First-principles data

polar Pca2₁ HfO2 with cation-site Y and anion-site F fractions of 3.12% and 1.56% respectively, stress-free, one quasi-random Hf31YO63F cell by PBEsol (remark: not checked against measurements) -> lattice constant a 5.236 Å, lattice constant b 5.028 Å, lattice constant c 5.055 Å